First-principles data

With HSE06, we obtain for NiCu2Sn4 [R-3m] (remark: doubtful: it includes the strain energy of another functional's geometry) an enthalpy of formation of -0.04 eV atom⁻¹.
With PBEsol, we obtain for Sr5AgZn4 [P4/mmm] a D(E) averaged from about 0.2 eV below to about 0.2 eV above E<sub>F</sub> of 0.696 states/eV per atom.
Calculations on the (110) surface of CaSnO3 [Cmcm] (12.0 Å film) with HSE06 yield a nearest-neighbor distance averaged over all atoms of 2.068 Å, a distance between the top and bottom atomic planes of the slab of 10.83 Å and a shortest interatomic distance of 1.946 Å.
Calculations on CuAl3As2Se2 [P-4m2] with r2SCAN yield a calculated largest energy gap near the Fermi level of 1.396 eV and a calculated electronic gap between occupied and empty levels of 1.396 eV.
Calculations on a (110)-oriented surface of tetragonal Pt1 Rh1 [I4<sub>1</sub>/amd] (9.5 Å thick film) with r2SCAN yield a nearest-neighbor distance averaged over all atoms of 2.642 Å, a distance between the top and bottom atomic planes of the slab of 8.021 Å and a shortest interatomic distance of 2.605 Å.
Calculations on orthorhombic Ni2 P2 Yb1 [Fmmm] with GAM yield a D(E) averaged from about 0.4 eV below to about 0.4 eV above E<sub>F</sub> of 0.436 states/eV per atom.
Calculations on a sheet of GeBi2Se4 [R-3m] (1 layer) with HSE06 yield an E<sub>vac</sub> − E<sub>VBM</sub> of 6.07 eV.
Calculations on monoclinic H4 O1 V2 [C2/m] with r2SCAN yield a polycrystalline shear modulus in the Voigt-Reuss-Hill approximation of 81.24 GPa, a modulus of elasticity (Hill average) of 207.0 GPa, a ν (Hill average) of 0.274, a longitudinal wave speed c<sub>L</sub> in a polycrystal of 7.933 km s⁻¹, a transverse elastic wave velocity in the polycrystal of 4.426 km s⁻¹ and a Debye characteristic temperature from elastic data of 767.9 K.